First-principles data

With DFT (PBEsol), we obtain for Ti2P4Te (space group P-6m2) a crystallographic density Dx of 3.451 g/cm^3, a nearest-neighbor distance averaged over all atoms of 2.387 angstrom, a lattice constant a of 4.328 angstrom, a lattice constant c of 10.30 angstrom and an average nearest-neighbor distance at the 3-coordinate Te site of 2.499 angstrom.
Calculations on monoclinic Bi2STe2 (space group Cm) with r²SCAN+D3(BJ) yield a crystallographic density Dx of 7.275 g/cm^3, a nearest-neighbor distance averaged over all atoms of 2.812 angstrom, a lattice constant a of 15.38 angstrom, a lattice constant b of 4.178 angstrom, a lattice constant c of 10.04 angstrom and an angle between the a and c axes of the conventional cell of 93.14 °. Measurements on Bi2STe2 (tetradymite, R-3m) find a density of 7.332 g/cm³ (natural mineral).
With r2SCAN meta-GGA, we obtain for LuRu3C (space group Pm-3m) (-2.4% biaxial strain in the (110) plane) a crystallographic density Dx of 12.12 g/cm^3, a nearest-neighbor distance averaged over all atoms of 2.187 angstrom, a shortest Lu–X distance (X in the first shell) of 2.834 angstrom, a maximum first-shell Lu–neighbour separation r_max of 2.956 angstrom and an out-of-plane strain normal to (110) of 1.814 %.
With DFT (PBEsol), we obtain for monoclinic Al2GeSiO7 (space group Cm) a crystallographic density Dx of 3.836 g/cm^3, a nearest-neighbor distance averaged over all atoms of 1.704 angstrom, a lattice constant a of 6.350 angstrom, a lattice constant b of 7.835 angstrom, a lattice constant c of 4.924 angstrom and an angle between the a and c axes of the conventional cell of 109.6 °.
With DFT (PBE), we obtain for monoclinic Ba3SrO2Cl4 (space group Cm) a crystallographic density Dx of 3.821 g/cm^3, a nearest-neighbor distance averaged over all atoms of 2.712 angstrom, a lattice constant a of 14.06 angstrom, a lattice constant b of 6.565 angstrom, a lattice constant c of 7.343 angstrom and an angle between the a and c axes of the conventional cell of 120.3 °.
With DFT (PBE), we obtain for tetragonal BaCoCO2 (space group P4/mmm) a crystallographic density Dx of 6.133 g/cm^3, a nearest-neighbor distance averaged over all atoms of 2.129 angstrom, a lattice constant a of 4.240 angstrom, a lattice constant c of 3.619 angstrom and an average nearest-neighbor distance at the 12-coordinate Ba site of 2.857 angstrom.
Calculations on hexagonal Ti4CP2 (space group P-62m) with DFT (PBE) yield a crystallographic density Dx of 4.586 g/cm^3, a nearest-neighbor distance averaged over all atoms of 2.241 angstrom, a lattice constant a of 10.07 angstrom, a lattice constant c of 3.280 angstrom and an average Ti-site bond length (first coordination sphere) of 2.150 angstrom.
With DFT (PBEsol), we obtain for rhombohedral GaVGe2 (space group R3m) a crystallographic density Dx of 6.806 g/cm^3, a nearest-neighbor distance averaged over all atoms of 2.692 angstrom, a lattice constant a of 2.809 angstrom, a lattice constant c of 28.48 angstrom and an average nearest-neighbor distance at the 13-coordinate Ga site of 2.886 angstrom.
Calculations on tetragonal Tl3ZnCl5 (space group I4/mcm) with DFT (PBEsol) yield a crystallographic density Dx of 5.870 g/cm^3, a nearest-neighbor distance averaged over all atoms of 2.664 angstrom, a lattice constant a of 8.214 angstrom, a lattice constant c of 14.35 angstrom and an average Tl-site bond length (first coordination sphere) of 3.319 angstrom.
With DFT (PBEsol), we obtain for tetragonal NaAuSe (space group P4/nmm) a crystallographic density Dx of 7.250 g/cm^3, a nearest-neighbor distance averaged over all atoms of 2.789 angstrom, a lattice constant a of 4.653 angstrom, a lattice constant c of 6.326 angstrom and an average nearest-neighbor distance at the 4-coordinate Au site of 2.736 angstrom.
With DFT (PBEsol), we obtain for tetragonal BaSnZr2O6 (space group P4/mmm) a crystallographic density Dx of 6.158 g/cm^3, a nearest-neighbor distance averaged over all atoms of 2.253 angstrom, a lattice constant a of 5.883 angstrom, a lattice constant c of 4.164 angstrom and an average nearest-neighbor distance at the 12-coordinate Sn site of 2.943 angstrom.
With DFT (PBEsol), we obtain for cubic SrTiO3 (uniaxial [001] strain of -1%) a crystallographic density Dx of 5.181 g/cm^3, a nearest-neighbor distance averaged over all atoms of 2.101 angstrom, a shortest Sr–X distance (X in the first shell) of 2.744 angstrom, a maximum first-shell Sr–neighbour separation r_max of 2.761 angstrom and a mean lateral strain ε_lat of 0.233 %. Experimentally, unstrained SrTiO3 (Pm-3m) has a density of 5.12 g/cm³ (293 K).
Calculations on orthorhombic Fe3Co3Ni2 (space group Pmmm) with DFT (PBEsol) yield a crystallographic density Dx of 8.942 g/cm^3, a nearest-neighbor distance averaged over all atoms of 2.451 angstrom, a lattice constant a of 3.441 angstrom, a lattice constant b of 3.508 angstrom, a lattice constant c of 7.104 angstrom and an average nearest-neighbor distance at the 12-coordinate Ni site of 2.475 angstrom.
With rev-vdW-DF2, we obtain for orthorhombic Ge4S3Se (space group Imm2) a crystallographic density Dx of 4.629 g/cm^3, a nearest-neighbor distance averaged over all atoms of 2.423 angstrom, a lattice constant a of 3.908 angstrom, a lattice constant b of 7.825 angstrom, a lattice constant c of 10.93 angstrom and an average nearest-neighbor distance at the 5-coordinate Ge site of 2.698 angstrom.
With DFT (PBEsol), we obtain for Cu3Al (space group Pmmn) a crystallographic density Dx of 7.544 g/cm^3, a nearest-neighbor distance averaged over all atoms of 2.558 angstrom, a lattice constant a of 4.183 angstrom, a lattice constant b of 5.138 angstrom, a lattice constant c of 4.458 angstrom and an average nearest-neighbor distance at the 12-coordinate Al site of 2.570 angstrom.
Calculations on δ-TiN (biaxially strained by +2% in the (110) plane) with DFT (PBEsol) yield a crystallographic density Dx of 5.371 g/cm^3, a nearest-neighbor distance averaged over all atoms of 2.112 angstrom, a shortest Ti–X distance (X in the first shell) of 2.112 angstrom, a maximum first-shell Ti–neighbour separation r_max of 2.145 angstrom and an out-of-plane strain normal to (110) of -1.167 %. In the lab, unstrained TiN (face-centred cubic, Fm-3m) shows a density of 5.43 g/cm³.
Calculations on cubic YO (space group F-43m) (biaxially strained by +2% in the (110) plane) with DFT (PBEsol) yield a crystallographic density Dx of 4.805 g/cm^3, a nearest-neighbor distance averaged over all atoms of 2.270 angstrom, a shortest O–X distance (X in the first shell) of 2.270 angstrom, a maximum first-shell O–neighbour separation r_max of 2.282 angstrom and an out-of-plane strain normal to (110) of -1.569 %.
With DFT (PBEsol), we obtain for hexagonal MgCuO2 (space group P-6m2) a crystallographic density Dx of 4.612 g/cm^3, a nearest-neighbor distance averaged over all atoms of 2.007 angstrom, a lattice constant a of 3.475 angstrom, a lattice constant c of 4.126 angstrom and an average nearest-neighbor distance at the 4-coordinate Cu site of 2.021 angstrom.
With DFT (PBE), we obtain for BaSrPb2O6 (space group P4/mmm) a crystallographic density Dx of 7.548 g/cm^3, a nearest-neighbor distance averaged over all atoms of 2.332 angstrom, a lattice constant a of 4.325 angstrom, a lattice constant c of 8.648 angstrom and an average nearest-neighbor distance at the 6-coordinate Pb site of 2.163 angstrom.
Calculations on rhombohedral Li3Os3PdO8 (space group R-3m) with r2SCAN meta-GGA yield a crystallographic density Dx of 8.858 g/cm^3, a nearest-neighbor distance averaged over all atoms of 2.091 angstrom, a lattice constant a of 6.091 angstrom, a lattice constant c of 14.46 angstrom and an average nearest-neighbor distance at the 6-coordinate Os site of 2.083 angstrom.
With DFT (PBEsol), we obtain for monoclinic HfZr2GeO8 (space group Pm) a crystallographic density Dx of 4.011 g/cm^3, a nearest-neighbor distance averaged over all atoms of 1.907 angstrom, a lattice constant a of 6.322 angstrom, a lattice constant b of 3.928 angstrom, a lattice constant c of 9.362 angstrom and an angle between the a and c axes of the conventional cell of 90.13 °.
With r²SCAN+D3(BJ), we obtain for hexagonal InBNP (space group P-6m2) a crystallographic density Dx of 4.077 g/cm^3, a nearest-neighbor distance averaged over all atoms of 1.967 angstrom, a lattice constant a of 3.407 angstrom, a lattice constant c of 6.912 angstrom and an average nearest-neighbor distance at the 3-coordinate In site of 1.967 angstrom.
Calculations on tetragonal WHfCN (space group P4/mmm) with DFT (PBEsol) yield a crystallographic density Dx of 14.78 g/cm^3, a nearest-neighbor distance averaged over all atoms of 2.178 angstrom, a lattice constant a of 3.165 angstrom, a lattice constant c of 4.356 angstrom and an average nearest-neighbor distance at the 6-coordinate W site of 2.218 angstrom.
Calculations on trigonal Zn3HgSTe3 (space group P3m1) with DFT (PBEsol) yield a crystallographic density Dx of 6.176 g/cm^3, a nearest-neighbor distance averaged over all atoms of 2.546 angstrom, a lattice constant a of 4.240 angstrom, a lattice constant c of 14.02 angstrom and an average nearest-neighbor distance at the 4-coordinate Zn site of 2.567 angstrom.
Calculations on orthorhombic NaInS2 (space group Pna21) with DFT (PBEsol) yield a crystallographic density Dx of 3.141 g/cm^3, a nearest-neighbor distance averaged over all atoms of 2.526 angstrom, a lattice constant a of 7.046 angstrom, a lattice constant b of 9.036 angstrom, a lattice constant c of 6.706 angstrom and an average nearest-neighbor distance at the 4-coordinate Na site of 2.748 angstrom.
With DFT (PBE), we obtain for cubic PdAl2 (space group Fm-3m) a crystallographic density Dx of 5.074 g/cm^3, a nearest-neighbor distance averaged over all atoms of 2.574 angstrom, a lattice constant a of 5.943 angstrom and an average nearest-neighbor distance at the 8-coordinate Pd site of 2.574 angstrom.
Calculations on trigonal Na2CoGeO4 (space group P-3m1) with DFT (PBEsol) yield a crystallographic density Dx of 4.043 g/cm^3, a nearest-neighbor distance averaged over all atoms of 2.012 angstrom, a lattice constant a of 2.984 angstrom, a lattice constant c of 12.87 angstrom and an average nearest-neighbor distance at the 6-coordinate Co site of 1.941 angstrom.
Calculations on monoclinic In3GaN4 (space group Pm) with DFT (PBEsol) yield a crystallographic density Dx of 6.788 g/cm^3, a nearest-neighbor distance averaged over all atoms of 2.049 angstrom, a lattice constant a of 5.586 angstrom, a lattice constant b of 3.438 angstrom, a lattice constant c of 5.989 angstrom and an angle between the a and c axes of the conventional cell of 90.10 °.
Calculations on cubic Mg3ScAg4 (space group Im-3m) with DFT (PBE) yield a crystallographic density Dx of 5.962 g/cm^3, a nearest-neighbor distance averaged over all atoms of 2.918 angstrom, a lattice constant a of 6.739 angstrom and an average nearest-neighbor distance at the 8-coordinate Mg site of 2.918 angstrom.
Calculations on monoclinic IrCoSi2 (space group P21) with DFT (PBEsol) yield a crystallographic density Dx of 10.63 g/cm^3, a nearest-neighbor distance averaged over all atoms of 2.356 angstrom, a lattice constant a of 4.562 angstrom, a lattice constant b of 4.595 angstrom, a lattice constant c of 4.579 angstrom and an angle between the a and c axes of the conventional cell of 90.06 °.
Calculations on monoclinic FeNiI4 (space group C2/m) with rev-vdW-DF2 yield a crystallographic density Dx of 5.779 g/cm^3, a nearest-neighbor distance averaged over all atoms of 2.747 angstrom, a lattice constant a of 13.42 angstrom, a lattice constant b of 3.937 angstrom, a lattice constant c of 6.867 angstrom and an angle between the a and c axes of the conventional cell of 99.87 °.
Calculations on trigonal Cr2MoN3 (space group P-3m1) with DFT (PBEsol) yield a crystallographic density Dx of 7.456 g/cm^3, a nearest-neighbor distance averaged over all atoms of 2.060 angstrom, a lattice constant a of 2.897 angstrom, a lattice constant c of 7.415 angstrom and an average nearest-neighbor distance at the 6-coordinate Cr site of 2.043 angstrom.